DFT results

Within MACE-MPA-0 (machine-learned potential), CdCrTe2 (R3m) (remark: without LO-TO splitting) is found to have a top optical phonon of 179 cm-1.
Within PW91, Zn-site Cu in ilmenite-type zinc tin trioxide (#148) (with 12.5% copper) is found to have a net spin moment of the cell of 1 μB and a largest spin moment on one atom of 0.600 μB.